DFT results

crystal & symmetry & system & theory & remark & residual resistivity [μΩ cm] & residual resistivity per defect concentration [μΩ cm per % of sites] \\
\hline
cubic NiAl & Pm$\bar{3}$m & boron atoms randomly occupying aluminum lattice sites, 6% of Al sites, equivalent to 2.8 per 100 total lattice sites, no thermal vibrations, isotropic average & PBEsol + Kubo-Greenwood & many defects may have changed form on relaxing & 14.4 & 5.1 \\
cubic Mo & Im$\bar{3}$m & chromium atoms randomly occupying molybdenum lattice sites, 6.0 per 100 host sites, ferromagnetic initial configuration, static lattice, directionally averaged, two-current model & r2SCAN + Kubo-Greenwood on PBEsol geometries & the extrapolation to zero broadening is over 20% unsure; spin mixing could raise it; some moments ended antiparallel, which may not be the lowest order; this functional tends to overestimate metals' moments & 1.3 & 0.22 \\
orthorhombic NiSi & Pnma & zirconium atoms randomly occupying silicon lattice sites, 24% of Si sites, equivalent to 12.0 per 100 total lattice sites, no thermal vibrations, isotropic average & PBEsol + Kubo-Greenwood & the lattice partly rebuilt itself on relaxing; a cell changed shape, which a film might not allow; not fully relaxed & 203 & 17 \\
orthorhombic TiSi$_{2}$ & Fddd & chlorine atoms randomly occupying silicon lattice sites, 9% of Si sites, equivalent to 6.2 per 100 total lattice sites, no thermal vibrations, isotropic average & PBEsol + Kubo-Greenwood & - & 102 & 16 \\
tetragonal CuAl$_{2}$ & I4/mcm & titanium atoms randomly occupying aluminum lattice sites, 4% of Al sites, equivalent to 2.9 per 100 total lattice sites, no thermal vibrations, isotropic average & r2SCAN + Kubo-Greenwood on PBEsol geometries & - & 31.4 & 11 \\
W & Im-3m & randomly placed Zr atoms on W sites, 12.0 per 100 lattice sites, atoms at rest, averaged over directions & r2SCAN + Kubo-Greenwood on PBEsol geometries & spin-orbit coupling, which is left out, would probably raise it & 18.7 & 1.6 \\
cubic RuAl & Pm$\bar{3}$m & B atoms randomly occupying interstitial sites, 2.8 defects per 100 lattice sites, static lattice, directionally averaged & LDA + Kubo-Greenwood on PBEsol geometries & not checked against measurements & 8.3 & 2.9 \\
cubic Rh & Fm$\bar{3}$m & zirconium atoms randomly occupying rhodium lattice sites, 2.9 defects per 100 lattice sites, static lattice, directionally averaged & PBEsol + Kubo-Greenwood & - & 8.5 & 2.9 \\
cubic Cu & Fm$\bar{3}$m & hafnium atoms randomly occupying copper lattice sites, 2.9 defects per 100 lattice sites, static lattice, directionally averaged & LDA + Kubo-Greenwood on PBEsol geometries & - & 26.0 & 9.0 \\
Ru & P63/mmc & randomly placed Ir atoms on Ru sites, 6.2 per 100 lattice sites, atoms at rest, averaged over directions & PBEsol + Kubo-Greenwood & the extrapolation to zero broadening is over 20% unsure; may be somewhat high, as the method gives the perfect crystal a resistivity too; spin-orbit coupling, which is left out, would probably raise it & 0.85 & 0.14 \\
cubic Ta & Im$\bar{3}$m & tin atoms randomly occupying tantalum lattice sites, 12.0 defects per 100 lattice sites, static lattice, directionally averaged & LDA + Kubo-Greenwood on PBEsol geometries & - & 77.2 & 6.4 \\
hexagonal Co & P6$_{3}$/mmc & N atoms randomly occupying interstitial sites, 12.0 per 100 host sites, ferromagnetic initial configuration, static lattice, directionally averaged, two-current model & PBEsol + Kubo-Greenwood & not checked against measurements; spin mixing could raise it; functionals differ widely on it & 76.4 & 6.4 \\